| Compound | Symmetry | System | Functional | BTE-calculated mean phonon thermal conductivity κ_ph at 300 K using the r²SCAN functional [W m-1 K-1] | 300 K lattice thermal conductivity (LTC) in the lowest-κ direction from r2SCAN Boltzmann transport calculations [W m-1 K-1] | Ratio of largest to smallest principal lattice thermal conductivity at 300 K from the phonon Boltzmann equation at the r²SCAN level | r2SCAN BTE mode-averaged phonon linewidth normalized by frequency at 300 K [%] | off-diagonal share of the lattice thermal conductivity at 300 K from r2SCAN Boltzmann transport [%] |
|---|---|---|---|---|---|---|---|---|
| CdSb2 | I4_122 | temperature: 300 | Boltzmann equation in r2SCAN+rVV10 | 1.72 | 1.33 | 1.90 | 3.10 | 5.00 |